ωB97X-D3(BJ) predicts that gaseous ScI2⁻ (singlet, anion of: scandium diiodide) has a zero-point energy EZP of 0.031 eV.
ωB97X-D3(BJ) predicts that gaseous RuFCl⁻ (quartet, anion of: chlorofluororuthenium) has a zero-point energy EZP of 0.064 eV.
ωB97X-D3(BJ) gives gaseous GeMe2(CF3)⁺ (singlet, cation of: dimethyl(trifluoromethyl)germanium) a zero-point energy EZP of 2.367 eV.
ωB97X-D3(BJ) gives gaseous OsO2Cl2⁻ (doublet, anion of: dichlorodioxoosmium) a zero-point energy EZP of 0.205 eV, a lowest harmonic wavenumber ν̃_min of 60 cm-1 and a largest harmonic wavenumber of 1000 cm-1.
ωB97X-D3(BJ) predicts that gaseous Ir(Me-amd)⁻ (doublet, rearranged, anion of: (N,N'-dimethylacetamidinato)iridium) has a zero-point energy EZP of 3.540 eV.
ωB97X-D3(BJ) predicts that gaseous ZnEtF⁻ (doublet, anion of: ethylfluorozinc) (remark: the ion is at best metastable) has a zero-point energy EZP of 1.756 eV.
ωB97X-D3(BJ) predicts that gaseous GaCl2(dmae)⁺ (doublet, cation of: dichloro(2-dimethylaminoethoxo)gallium) has a zero-point energy EZP of 4.025 eV.
ωB97X-D3(BJ) predicts that gaseous W(NH3) (name: amminetungsten) has a zero-point energy EZP of 1.026 eV, a lowest harmonic wavenumber ν̃_min of 372 cm-1 and a largest harmonic wavenumber of 3551 cm-1.
ωB97X-D3(BJ) predicts that gaseous RuHF2 (name: difluorohydridoruthenium) has a zero-point energy EZP of 0.281 eV.
ωB97X-D3(BJ) gives gaseous GaH2Et (name: ethyldihydridogallium) a zero-point energy EZP of 2.121 eV.
ωB97X-D3(BJ) gives gaseous AsCl2(OEt) (name: dichloro(ethoxy)arsine) a zero-point energy EZP of 2.015 eV.
ωB97X-D3(BJ) gives gaseous V(OMe)⁻ (quartet, anion of: methoxovanadium) a zero-point energy EZP of 1.095 eV, a lowest harmonic wavenumber ν̃_min of 106 cm-1 and a largest harmonic wavenumber of 2992 cm-1.
ωB97X-D3(BJ) predicts that gaseous Ru(allyl)(cod)⁻ (singlet, anion of: (allyl)(1,5-cyclooctadiene)ruthenium) has a zero-point energy EZP of 6.837 eV.
ωB97X-D3(BJ) predicts that gaseous IrCp(CO)2⁺ (doublet, cation of: dicarbonyl(cyclopentadienyl)iridium) has a zero-point energy EZP of 2.799 eV.
ωB97X-D3(BJ) predicts that gaseous IrBr (name: iridium monobromide) has a zero-point energy EZP of 0.017 eV and a harmonic wave number ν̃_harm of 278 cm-1.
ωB97X-D3(BJ) gives gaseous MoClBr4⁺ (singlet, cation of: tetrabromochloromolybdenum) (remark: a ground state's spin is unsure) a zero-point energy EZP of 0.150 eV, a lowest harmonic wavenumber ν̃_min of 15 cm-1 and a largest harmonic wavenumber of 434 cm-1.
ωB97X-D3(BJ) predicts that gaseous Ru(dmbd) (name: (2,3-dimethylbutadiene)ruthenium) has a zero-point energy EZP of 3.916 eV.
ωB97X-D3(BJ) gives gaseous Mn(MeCp)(CO)3⁻ (doublet, anion of: tricarbonyl(methylcyclopentadienyl)manganese) (remark: a structure keeps a stray imaginary mode; the ion is at best metastable) a zero-point energy EZP of 3.746 eV.
ωB97X-D3(BJ) gives gaseous SnI4 (name: tin tetraiodide) a zero-point energy EZP of 0.075 eV, a lowest harmonic wavenumber ν̃_min of 44 cm-1 and a largest harmonic wavenumber of 250 cm-1.
ωB97X-D3(BJ) predicts that gaseous GaEt3⁺ (doublet, cation of: triethylgallium (TEGa)) has a zero-point energy EZP of 5.280 eV.
ωB97X-D3(BJ) gives gaseous Zn(OSiH3)⁻ (singlet, anion of: (siloxo)zinc) a zero-point energy EZP of 0.751 eV, a lowest harmonic wavenumber ν̃_min of 33 cm-1 and a largest harmonic wavenumber of 2126 cm-1.
ωB97X-D3(BJ) gives gaseous GeHFCl⁺ (singlet, cation of: chlorofluorogermyl radical) a zero-point energy EZP of 0.312 eV.
ωB97X-D3(BJ) predicts that gaseous SnHBr⁺ (doublet, cation of: bromohydridotin) has a zero-point energy EZP of 0.152 eV.
ωB97X-D3(BJ) predicts that gaseous Mo(CO)4(N2) (name: tetracarbonyl(dinitrogen)molybdenum) has a zero-point energy EZP of 1.131 eV.